Calculated properties

With TASK, we obtain for an O vacancy near the interface of amorphous Al2O3 on amorphous InGaZn4O7 (3.9 Å into the amorphous Al2O3 from interface 2, at a site bonded to 4 Al) (remark: one site in one model; one charge is only metastable; the same calculation in HSE06 missed its lab check) a +1/0 CTL referenced to the VBM of amorphous InGaZn<sub>4</sub>O<sub>7</sub> of 2.90 eV.
With r2SCAN with semicore states, we obtain for a Zn atom (bonded to 4 O at 1.92 to 2.07 Å) in amorphous InGaZnO4 of low density (4.75 g/cm³) (defect-free, quenched sample 4) (remark: such values missed their lab check; a learned potential made the glass) a nuclear quadrupole coupling constant C_Q of ⁶⁷Zn of 34.9 MHz.
With ωB97M-V/C-PCM//B3LYP-D4, we obtain for the aqueous cleavage of the B-O bond of [B(OH)F2-OSiH3]⁻ (a cluster model of borosilicate glass) by water (helped by H3PO4) (explicit solvation by 3 extra waters, 1 molar etchant, dissociative channel) (remark: this method missed its lab check; no saddle was found, so a constrained structure stands in for it; in ωB97M-V/SMD it lies below a neighboring minimum, so is no barrier from that side) a G(TS2) − ΣG(isolated reactants) for the B–O bond-forming step at 25 °C of 51.5 kJ mol⁻¹.
With r2SCAN+rVV10//rev-vdW-DF2, we obtain for the reaction SiHOC(CF3)(CHC(CF3)(O))* → SiOC(CF3)(CHC(CF3)(O))* + H* on Ir(111) (remark: not checked against measurements) an energy of reaction with all species adsorbed separately of -0.12 eV.
Calculations on adsorbed HCN on Ni/Si-terminated NiSi(111) with detailed balance with unit sticking on RPBE//rev-vdW-DF2 (remark: the same calculation in rev-vdW-DF2 missed its lab check on binding energies) yield a log10 of the rate constant for desorption in s⁻¹ at 200 °C of 3.9, a log10 of the rate constant for desorption in s⁻¹ at 300 °C of 6.3 and a log10 of the rate constant for desorption in s⁻¹ at 400 °C of 7.9.
With r2SCAN ΔSCF on r2SCAN+rVV10 geometries, we obtain for a C atom (bonded to 3 H and Si; one of 3 alike) of intact adsorbed SiMe3(NMe2) on clean (110) surface of RuAl (surface coverage 1.00 nm⁻²) (remark: not checked against measurements; the hole is probably overscreened in this small cell; a charge-transfer final state, so the main line may lie higher) a C 1s core-level shift vs. C bound to 3 H and Si in gas-phase DMATMS after adding the work function of the adsorbate-free surface of 0.29 eV and a final-state term of ΔE<sub>B</sub>(C 1s) relative to C bonded to 3 H and Si in gaseous (CH3)3SiN(CH3)2 (adsorbate-free work function φ added to the surface E<sub>B</sub>) of -1.20 eV.
Calculations on a suspended 6-cation-layer-thick TiO<sub>2</sub> membrane cut parallel to the (112) plane of anatase (I41/amd) (HF coverage of 1 per 29 Å² on each side) with one-shot HSE06 on r2SCAN+rVV10 orbitals and geometries (remark: not checked against measurements; these methods wrongly put other TiO2 phases below rutile) yield an energy above the bulk rutile polymorph (P42/mnm) plus free HF at 0 K of -68.5 meV per cation and an excess energy of the underlying bulk polymorph over bulk rutile (P42/mnm) of -90.5 meV per cation.
With CCSD(T) with measured sublimation enthalpies, we obtain for the reaction MoI4(g) + SiH4(g) → Mo(s) + SiI4(g) + 2 H2(g) an enthalpy change of the reaction at 298 K of -2.49 eV.